Simulation summary

At the GGA-PBEsol level, WTi2Si2C5 (space group R3m) (at 2.5 GPa) shows a mean density of states in a window of roughly ±0.2 eV centred on E_F of 0.331 states/eV per atom.
At the PET-OMat-S+D3(BJ) (machine-learned potential) level, Bi2SbTe3 (space group P-3m1) (-1.5% uniaxial strain along [0001]) shows a strain-induced change in total energy of 0.464 meV per atom and an applied uniaxial stress (σ > 0 for tension) of -0.311 GPa.
At the HSE level, Ir7Zn (space group Fm-3m) (remark: doubtful: it includes the strain energy of another functional's geometry) shows a formation energy per atom of -0.06 eV per atom.
According to r²SCAN, Y4HfZr3O14 (space group R-3m) (-3% biaxial strain in the (0001) plane) (remark: doubtful) has a strain-induced change in total energy of 26.51 meV per atom.
At the LDA level, Hg2ZnSb2 (space group P3m1) (+1% biaxial strain in (0001), no Poisson relaxation) shows a mean density of states in a window of roughly ±0.2 eV centred on E_F of 0.452 states/eV per atom.
At the WC level, MgFeIrSn (space group F-43m) shows a mean density of states in a window of roughly ±0.2 eV centred on E_F of 1.062 states/eV per atom, an average Fermi velocity of 2.520 10⁵ m/s, a spin polarization ratio near the Fermi energy of -67.99 % and a max. atomic spin moment m_s of 0.568 μ_B.
At the HSE level, MoTlOF2 (space group P4/mmm) (P4/mmm order) shows a theoretical band gap E_g of 0.00 eV.
According to r²SCAN, lithium pertechnetate (space group Cmcm) (remark: doubtful: two programs disagree under PBEsol) has a formation energy per atom of -1.87 eV per atom.
At the GGA-PBEsol level, Bi3SbV4O16 (space group P2) ((100) in-plane biaxial strain of -0.8%) shows a volume of 12.9 Å³/atom.
At the r²SCAN level, Au2CuIn (space group I-4m2) shows a volume of 16.9 Å³/atom.
According to vdW-DF2, FeCo2Zn (space group Fm-3m) has a total magnetic moment per atom of 1.23 μB per atom.
At the LDA level, Hf2FeIr2NiAl2 (space group P-4m2) (remark: doubtful: it includes the strain energy of another functional's geometry) shows a formation energy per atom of -0.78 eV per atom.
According to PET-OMAD-S (machine-learned potential), Zr3AlS (space group Cmcm) (remark: doubtful: it relaxed to a cell whose proportions differ from the given one's by over 8%) has a lowest zone-centre optic mode frequency (negative when imaginary) of 87.29 cm^-1.
According to GGA-PBEsol, Ti5Ta (space group P-62m) has a formation energy per atom of 0.06 eV per atom.
At the r2SCAN+rVV10 level, Sn4S2OSe3Te2 (space group Pm) ((001) in-plane biaxial strain of +0.8%) shows a maximum distance from S to its first-shell neighbors of 2.639 Å and a lattice strain perpendicular to the (001) planes of -0.694 %.
At the PET-OMAD-S (machine-learned potential) level, La3Ru2Ge3 (space group C2/m) ((010) in-plane biaxial strain of -2%) shows a volume of 22.0 Å³/atom.